r2SCAN+rVV10 gives K5CoO2S (P4/mmm) a volume of 25.9 A^3/atom.